compound, space group, system, theory, electron band mass [m0]
Hf1 Se4 Te1, P2/m, "ultrathin sheet, 3 layers", HSE06+D3(BJ), 0.17